Computed values

α-cristobalite SiO2(101) slab with 4.9 single Si–OH groups per square nanometer of surface, reaction Mg-O-H* + Ti(OMe)4 → Mg-O-Ti(OMe)3* + MeOH (next cycle's ligand exchange; following O-H* + MgCp2 → O-Mg(C5H5)* + CpH and then O-Mg(C5H5)* + H2O → O-Mg(OH)* + CpH; the grafted Mg is bonded to two O and one OH of the surface), computational cell spanning 1.63 nm^2 / transition-state theory on rev-vdW-DF2//r2SCAN+rVV10 (remark: r2SCAN+rVV10 missed its lab check on barriers; the products lie above the transition state; the starting surface has a lower form) / lg(k/s⁻¹) for passage over the barrier from the adsorbed state at 100 °C 3.7 / lg(k/s⁻¹) for passage over the barrier from the adsorbed state at 200 °C 5.6 / lg(k/s⁻¹) for passage over the barrier from the adsorbed state at 300 °C 6.8 / lg(k/s⁻¹) for passage over the barrier from the adsorbed state at 400 °C 7.7
ferroelectric orthorhombic hafnium(IV) oxide, complex formed by a Si substitutional on Hf and a missing O atom, charge +1, spin 1/2, on the O site with 4 Hf at a mean 2.18 Å, about C1 symmetry, nucleus: Hf with 7 O at 2.06 to 2.24 Å, 3.77 Å from the atom with the most spin / HSE06 hybrid DFT (remark: the electron may be partly the host's own) / spin density integrated over the atom's Voronoi cell 0.005 electrons / d contribution to the site's PAW-sphere spin magnetisation 0.005 electrons